Computed values

WC-type MoP, In in dilute solid solution; DFT (r2SCAN) (remark: it replaces P); strongest impurity–vacancy binding energy (vacancy on a neighbouring site): 1.43 eV